First-principles data

RbAuSeS2 (space group C2/c, no. 15), (110) face, film 10.9 angstroms in thickness / HSE / surface energy per unit area: 0.1 J/m2
TiW (space group Cmme, no. 67), (010) face, film 4.5 angstroms in thickness / EAM (force field) / surface energy per unit area: 1.9 J/m2
Y3Te2S2 (space group C2/m, no. 12), (001) face, film 7.2 angstroms in thickness / GGA-PBEsol / surface energy per unit area: 0.4 J/m2
FePt2Ga (space group I4/mmm, no. 139), (100) face, film 3.9 angstroms in thickness / GGA-PBEsol / surface energy per unit area: 2.0 J/m2
LiCaGaF6 (space group P312, no. 149), (11-20) face, film 5.1 angstroms in thickness / PBEsol+D3(BJ) (remark: doubtful: it includes the strain energy of another functional's geometry) / surface energy per unit area: 0.9 J/m2
Sr2HfSnO6 (space group I4/m, no. 87), (100) face, film 5.7 angstroms in thickness / LDA (remark: doubtful: it includes the strain energy of another functional's geometry) / surface energy per unit area: 1.4 J/m2
Ti6N5 (space group C2/m, no. 12), (110) face, film 12.8 angstroms in thickness / r²SCAN / surface energy per unit area: 2.7 J/m2
V3Mo3Si2 (space group R32, no. 155), (10-10) face, film 3.9 angstroms in thickness / r²SCAN / surface energy per unit area: 2.8 J/m2